Calculated properties

formula  space group  functional  remark  maximum zone-center phonon frequency (no LO-TO splitting) [1/cm]
Cs2ZnCl4  Pnma  r2SCAN+rVV10  without LO-TO splitting  312